Simulation summary

Th₂BiP (thorium bismuth phosphide) (R-3m), (10-14) slab / DFT (r2SCAN) / work function Φ 3.2 eV
SrMg2Ag (Cmcm) / DFT (r2SCAN) / V/N 27 Å^3/atom